## VCoGe (space group P4/nmm)
LAK results
DOS within ~0.4 eV of E_F: 0.373 states/eV per atom

## Ca₂Ag₇AuP₄ (space group Pm), +2.4% biaxial strain in the (001) plane, other dimensions held
r2SCAN results
DOS within ~0.4 eV of E_F: 0.146 states/eV per atom
strain energy: 11.80 meV atom⁻¹
avg. in-plane stress (+ = tension): 4.049 GPa

## W₂Ir₄CuNi (space group P4/nmm)
HSE06 results
DOS within ~0.4 eV of E_F: 0.409 states/eV per atom

## Zr₂Si (space group Pnma), +1.2% biaxial strain in the (001) plane
r2SCAN results
DOS within ~0.4 eV of E_F: 0.842 states/eV per atom
strain energy: 3.137 meV atom⁻¹
avg. in-plane stress (+ = tension): 2.219 GPa

## Cu₂CoO₃ (space group Pmmn)
r2SCAN results
DOS within ~0.4 eV of E_F: 0.322 states/eV per atom
spin polarization near the Fermi level: -12.81 %
maximum spin magnetic moment on a single atom: 2.670 μB

## ordered MoTiS₁.₅Te₂.₅ (space group P3m1)
HSE12s+SOC results
DOS within ~0.4 eV of E_F: 0.211 states/eV per atom

## NbVN2 (space group Fdd2)
vdW-DF results
DOS within ~0.4 eV of E_F: 0.236 states/eV per atom
E − E(Imm2 ordering): 6.766 meV atom⁻¹

## TiTaO4 (space group P2/c)
optPBE-vdW results
DOS within ~0.4 eV of E_F: 0.403 states/eV per atom
spin polarization near the Fermi level: 72.16 %
maximum spin magnetic moment on a single atom: 0.782 μB

## TiSn₂Te₆ (space group R-3), R-3 order with 33% unlike pairs
rev-vdW-DF2 results
DOS within ~0.4 eV of E_F: 0.591 states/eV per atom
relative energy vs. the R-3 ordering with 67% heteroatomic pairs: 1.321 meV atom⁻¹

## Y₃Sc₂SiTe₅ (space group C2/m), +1.6% biaxial strain in the (010) plane
HSEsol+SOC results
DOS within ~0.4 eV of E_F: 0.269 states/eV per atom

## Pt₂Ag (space group Cmmm)
PBEsol results
remark: doubtful: it relaxed to a cell whose proportions differ from the given one's by over 8%
DOS within ~0.4 eV of E_F: 0.962 states/eV per atom
E − E(I4/mmm ordering): 20.95 meV atom⁻¹

## SrCa₂Cu₉ (space group R-3m), -3% biaxial strain in the (0001) plane, other dimensions held
EV93 results
DOS within ~0.4 eV of E_F: 0.452 states/eV per atom